Calculated properties

## hexagonal CdO (cadmium monoxide) [P63mc], at 8 gigapascals
r2SCAN meta-GGA results
remark: doubtful: so small a gap may close between the k-points
calculated band-gap energy: 0.1 eV
lab value: CdO (phase not stated) at ambient pressure: optical gap = 2.1 eV (table mostly from optical gaps)

## trigonal Fr2ZrH6 [P-3m1]
PET-MAD-S 1.6+D3(BJ) (machine-learned potential) results
lowest zone-center optical phonon frequency (negative if imaginary): -442.9 1/cm

## monoclinic Mg2HgC3N6 [C2/m]
DFT (PBEsol) results
remark: without LO-TO splitting
top zone-centre optical mode: 2076 1/cm

## monoclinic Cs2SrZn2S4 [C2/m]
MVS results
remark: doubtful
hole effective mass (harmonic mean over directions): 1.009 m_0

## orthorhombic Mg2SeS [Pmc21]
DSH results
calculated band-gap energy: 4.8 eV

## NiNb2Se6 [C2/m]
rVV10 results
ΔE_f: -0.6 eV per atom

## monoclinic NbMoCr3C2 [Cm], -1% [001] uniaxial strain
DFT (PBEsol) results
remark: doubtful: the average over energy may be far from the value at the Fermi level itself, and can even change the other way
DOS near E_F (about ±0.2 eV): 0.637 states/eV per atom

## tetragonal LiCd2GaS4 [I-4], biaxially strained by +4.5% in the (001) plane
HSEsol results
calculated band-gap energy: 2.5 eV

## monoclinic Pt2NiCo3 [C2/m]
r2SCAN meta-GGA results
bulk elastic modulus: 211 GPa

## K2HgGeSe4 [I-42m]
DFT-LDA results
ΔE_f: -0.7 eV per atom

## tetragonal Mo3C2 [P4/mbm]
DFT (PBEsol) results
ΔE_f: 0.2 eV per atom
lab value: Mo3C2 (phase not stated): formation enthalpy = -64 kJ/mol

## rhombohedral SrBi2TiO6 [R3], at 6 gigapascals
TPSS results
remark: doubtful
electron band mass: 1.48 m_0

## Ag3TlZrS4 [P-43m], +1% biaxial strain in the (001) plane, other dimensions held
HSE06 hybrid DFT results
calculated band-gap energy: 2.9 eV

## rhombohedral CdBi2S4 [R-3m]
r2SCAN+D3(BJ) results
hole effective mass (harmonic mean over directions): 1.440 m_0
arithmetic mean of the Voigt and Reuss shear moduli: 22.45 GPa
Hill-averaged Young's modulus: 57.05 GPa
C11: 99.91 GPa
C12: 37.91 GPa

## Nb2MoO8 [Cmm2], +2% biaxial strain in the (001) plane
SCAN results
hole effective mass (harmonic mean over directions): 2.343 m_0

## cubic LiTiCoSn [F-43m]
DD-r2SCANH results
calculated band-gap energy: 1.4 eV

## monoclinic PbHfSiO5 [C2/c], biaxially strained by -1.5% in the (100) plane
HSE06 hybrid DFT results
remark: doubtful
electron band mass: 1.33 m_0

## triclinic CuInS2 (copper indium disulfide) [P1]
r2SCAN meta-GGA results
relative energy vs. I-42d ordering: 36.78 meV atom⁻¹

## monoclinic SiO2 (silicon(IV) oxide) [Cc], strained +4.5% in shear between [010] and [001]
r2SCAN meta-GGA results
remark: doubtful: the cell isn't fully relaxed
calculated band-gap energy: 6.3 eV
lab value: unstrained SiO2 (phase not stated): band gap = 9.0 eV (300 K)

## tetragonal AgIn2AsSe2 [I-4m2]
r2SCAN meta-GGA results
arithmetic mean of the Voigt and Reuss shear moduli: 17.38 GPa
Hill-averaged Young's modulus: 47.02 GPa
C11: 85.49 GPa
C12: 30.11 GPa
C13: 45.19 GPa
C33: 67.77 GPa

## CsBr [Pm-3m], on the lattice of TlBr
DFT (PBEsol) results
hole effective mass (harmonic mean over directions): 0.701 m_0

## GeSnTe2 [P4/mmm]
DFT-LDA results
mean atomic volume: 28 Å^3/atom

## rhombohedral Ga4Al3P4As3 [R3m]
PET-OMAD-S (machine-learned potential) results
bulk elastic modulus: 74 GPa

## orthorhombic CS2 (carbon bisulfide) [Cmce], biaxially strained by +1.5% in the (010) plane
PET-OMat-S+D3(BJ) (machine-learned potential) results
mean atomic volume: 26 Å^3/atom

## orthorhombic BeZnGe2N4 [Aem2]
r2SCAN meta-GGA results
electron band mass: 0.25 m_0

## monoclinic Zn3Hg5Se4Te4 [Cm], ordering with P1 symmetry, 50% of pairs unlike
Stillinger-Weber (force field) results
mean atomic volume: 29 Å^3/atom

## orthorhombic Cu12Ga3Ge [Fmm2], +1% biaxial strain parallel to (100), zero out-of-plane strain
MACE-MPA-0 (machine-learned potential) results
strain energy: 2.172 meV atom⁻¹
⟨σ_∥⟩ (tension positive): 2.659 GPa

## tetragonal Ga5P2As3 [I-4m2]
r2SCAN meta-GGA results
density: 4.862 g cm⁻³
mean NN distance: 2.410 Å
cell parameter a: 3.948 Å
unit-cell edge length c: 27.85 Å
average of the 4 shortest interatomic distances from the Ga site: 2.416 Å

## trigonal Ag2ClI [P3m1], +1% [11-20] uniaxial strain
DFT (PBEsol) results
remark: without LO-TO splitting
top zone-centre optical mode: 186 1/cm

## rhombohedral Pd3Te8 [R-3], at 8 gigapascals
r2SCAN meta-GGA results
cell parameter a: 9.168 Å
unit-cell edge length c: 10.55 Å
density: 8.690 g cm⁻³
mean NN distance: 2.644 Å
shortest Te–neighbor distance in the first coordination shell: 2.638 Å
largest Te–ligand distance in the first coordination shell: 3.078 Å

## tetragonal Ti3Ni4 [I4/mmm]
r2SCAN meta-GGA results
cell parameter a: 3.077 Å
unit-cell edge length c: 19.14 Å
density: 6.936 g cm⁻³
mean NN distance: 2.495 Å

## CHN5O3 [Cc], -2.4% uniaxial strain along [001]
mTASK results
calculated E_g^dir: 4.358 eV